When the reaction RuCl2Br(g) + e⁻ → RuCl2⁺(g) + Br⁻(g) + e⁻ is calculated with ωB97M-V//ωB97X-D3(BJ) (remark: not checked against measurements), the thermochemical reaction threshold ΔE(0 K) is 8.29 eV.
When the reaction MoHCp2* → MoCp2* + H* on Mo(110) is calculated with harmonic transition-state theory on optB88-vdW//rev-vdW-DF2 (remark: the same calculation in rev-vdW-DF2 missed its lab check on barriers), the lg(k_fwd/s⁻¹) at 200 °C is 12.1, the lg(k_fwd/s⁻¹) at 300 °C is 12.2, the lg(k_fwd/s⁻¹) at 400 °C is 12.4 and the log₁₀(k_−1/s⁻¹), reverse step, per site with θ = 1 for each reacting adsorbate, T = 300 °C is 11.1.
When tetragonal (P42/nmc) Hf0.25Zr0.75O2 with Ce on 6.25% of the cation sites (stress-free, one quasi-random Zr23Hf7Ce2O64 cell) is calculated with r2SCAN (remark: not checked against measurements), the mean optical dielectric constant is 5.13.
When the vacancy–aluminum complex (VC–AlSi) in 4H-silicon carbide (P63mc, #186) (4H polytype, charge -2, spin 1/2, on the hexagonal site of Si and the quasi-cubic site of C, about Cs symmetry, nucleus: C with 4 Si at 1.85 to 1.90 Å, 1.9 Å from the atom with the most spin, mean of 2 alike) is calculated with PBEsol on HSE06 geometries, the ¹³C isotropic hyperfine parameter a_iso is 5.53 MHz, the dipolar ¹³C hyperfine coupling constant T (A∥ = a_iso + 2T) is 1.62 MHz and the Voronoi spin population of the atom is 0.017 electrons.
We ran r2SCAN+rVV10 on the ligand transfer F* + BCl3 → Cl* + BFCl2, which hands Cl to a top Si atom (originally bonded to 3 O and 1 F) on amorphous-phase SiO2, θ(F) = 4.1 nm⁻² (in-plane supercell area: 1.45 nm2) (remark: one patch of a glass that a learned potential made) and found that its zero-point vibrational energy correction to the barrier from the adsorbed state is -0.01 eV, its ZPVE correction to the saddle-point energy relative to isolated reactants is 0.00 eV, its ΔZPE of adsorption before reaction is 0.02 eV and its ZPE(separated products) − ZPE(separated reactants) is 0.00 eV.
When a C atom (bonded to H, C and N; 2.2 Å above the adsorbate-free surface's top heavy atom) of intact adsorbed imidazole on amorphous Al2O3 with 7.2 OH groups/nm² (areal coverage of 0.90 per square nanometer) is calculated with r2SCAN on r2SCAN+rVV10 geometries (remark: one small patch, and a learned potential made the glass; the surface is metastable, as it has a lower form), the ground-state partial charge on C from Bader analysis is 0.36 e, the QTAIM charge of C in the presence of the core hole, including the hole's charge is -0.76 e and the gain in QTAIM electron population of the adsorbate due to the core hole (exaggerates the charge transfer) is 0.08.
We ran HSE06 on an unsaturated bond on a C atom bonded to three Si atoms, close to the interface of SiO2 on the polar faces of 4H-SiC, model 4 (depth 1.0 Å in the 4H-SiC, SiO2 on C-face (000-1), interface 2) (remark: one site in one model; this method missed its lab check) and found that its C-13 Fermi-contact coupling constant of the atom with the highest spin density, charge state 0 is 107.8 MHz.
We ran optB88-vdW on rev-vdW-DF2 geometries on an ordered monolayer of the carboxylic acid C13H26O2 (R-COOH → RCOO* + ½ H2, R = dodecyl) on adsorbate-free Ta(110) surface (2-molecule cell, 3.72 molecules/nm²) (remark: this kind of calculation missed its lab check; such changes were mostly too negative; noisy by about 0.05 eV; a carboxylate has bent over, and binds through its carbon too) and found that its overlayer-induced change in work function ΔW is -1.32 eV.
When the gas-phase dissociative ionization e⁻ + HONO → NO2⁺ + H + 2 e⁻ (parent molecule: nitrous acid) is calculated with ωB97M-V//ωB97X-D3(BJ), the thermochemical reaction threshold ΔE(0 K) is 13.00 eV.
When an O atom (neighbours Zn at 1.96 Å (which has 4 O), Zn at 1.98 Å (4 O), Zn at 2.01 Å (4 O), In at 2.20 Å (6 O); 2.57 Å from the defect) at an O vacancy (charge 0; the missing O was bonded to 1 Ga and 3 Zn; nearest metals Ga at 1.4 Å, Zn at 1.7 Å, Zn at 2.0 Å, Zn at 2.2 Å and In at 2.9 Å) in amorphous multicomponent oxide with In, Ga and Zn cations in a mole ratio of 1:1:2 is calculated with LAK on r2SCAN geometries (remark: such values missed their lab check; a learned potential made the glass), the nuclear quadrupole coupling constant C_Q of ¹⁷O is -1.43 MHz and the asymmetry ηQ of the quadrupole coupling tensor is 0.68.
When the gas-phase reaction V(OtBu)4 + H2O → V(OH)(OtBu)3 + tBuOH is calculated with PBE0-D3(BJ), the size of the imaginary frequency along the reaction coordinate at the transition state is 439 cm^-1, the d(O-H) of the breaking bond in the transition state is 1.318 Å, the d(V-O) of the breaking bond in the transition state is 2.050 Å, the O-H distance of the forming bond at the TS is 1.102 Å and the V-O distance of the forming bond at the TS is 2.066 Å.
We ran DD-PBE0 + transition-state theory with r2SCAN prefactors on V_O in a-In-Ga-Zn-O (In:Ga:Zn = 2:1:1) (model 2 (171 atoms/cell)) (remark: a learned potential made the glass; not checked against measurements; corrected for the glass's own relaxation) and found that its log10 diffusion coefficient (cm²/s) of the defect with charge +2 at T = 100 °C is -15.7, its log10 diffusion coefficient (cm²/s) of the defect with charge +2 at T = 200 °C is -12.8, its log10 diffusion coefficient (cm²/s) of the defect with charge +2 at T = 300 °C is -11.0 and its log10 diffusion coefficient (cm²/s) of the defect with charge +2 at T = 400 °C is -9.7.